Computed values

At the DFT-PBEsol level, a carbon-for-nitrogen substitution in Au1 Ca2 N1 Pt1 [P4/mmm, no. 123] (1 in 8) shows a substitution energy of 1.0 eV.

At the hybrid DFT (HSE06) level, Br substituting for Te (3-fold site) in Sb4Te3 [R-3m] (1 in 12) (remark: doubtful: it includes the strain energy of another functional's geometry) shows a substitution energy of 0.3 eV.